compound, symmetry, functional, remark, mixing enthalpy with respect to R3m SnGeSTe and R3m SnGeSSe [meV per atom]
monoclinic Sn₃Ge₃S₃Te₂Se, "Cm, no. 8", LAK, doubtful: it includes the strain energy of another functional's geometry, -0.544
monoclinic Sn₃Ge₃S₃TeSe₂, "Cm, no. 8", CAM-B3LYP, doubtful: it includes the strain energy of another functional's geometry, -1.357